B20 CoGe in P213, (100) surface, no spin
functional: DFT (r2SCAN)
surface formation energy: 1.41 J/m²

Ga16WTe8Se31 in Cm, (010) surface
functional: DFT (r2SCAN)
surface formation energy: 0.54 J/m²

CdZr6N4 in Cmcm
functional: r²SCAN+rVV10
ΔE_f: -1.49 eV per atom

Al2SnI8 in C2/m
functional: r²SCAN+rVV10
net magnetization: 0.00 μ_B/atom

Y3Cu4W8SbO32 in C2
functional: hybrid DFT (HSE06)
atomic volume: 12.5 Å³ per atom

CoNi2 in Immm, (015) surface
functional: DFT (r2SCAN)
electron work function: 4.71 eV

TiTaOs2 in Fm-3m
functional: r²SCAN+rVV10
atomic volume: 15.2 Å³ per atom

Pd2Be in I4/mmm
functional: DFT (r2SCAN)
theoretical density: 9.92 g/cm³
decomposition energy (negative if stable): -14 meV/atom
E_coh per atom: 4.50 eV per atom
density of states at the Fermi level: 0.30 per eV per atom

Hg2ZnS3 in Cmc21
functional: DD-RSH-CAM with spin-orbit coupling
calculated bandgap energy: 1.58 eV

inverse trirutile Cr2TeO6, start: r²SCAN
functional: spin-polarised G0W0 from r²SCAN (with r²SCAN+U's spin-orbit coupling added)
spin–orbit-corrected G₀W₀(r²SCAN) bandgap: 2.99 eV
energy separation between spin-up and spin-down conduction band minima from single-shot GW on r2SCAN with SOC: 0.00 eV
spin-orbit-corrected offset of the lowest empty d level above E_C in single-shot GW starting from r2SCAN: 0.16 eV

CsUVO6 in P21/c
functional: r²SCAN+rVV10
incompressibility: 45 GPa

ordered Hf2.5Zr1.5N(001) surface in C2/m
functional: DFT (r2SCAN)
surface formation energy: 2.12 J/m²

Y3Co3Si7 in Amm2
functional: DFT (r2SCAN)
atomic volume: 15.8 Å³ per atom

ZnMn11O16 in C222
functional: r²SCAN+U
shear modulus μ: 53 GPa
Young modulus: 141 GPa

zinc-blende ZnS in F-43m
functional: DD-RSH-CAM with spin-orbit coupling
calculated bandgap energy: 4.05 eV
experiment: band gap 3.6 eV (sphalerite, at Γ)

MgAu2F8 in P21/c
functional: r²SCAN for the defects, against the other code's G0W0 band edges
p-type pinning energy E_pin(p) − E_VBM(G₀W₀): 0.89 eV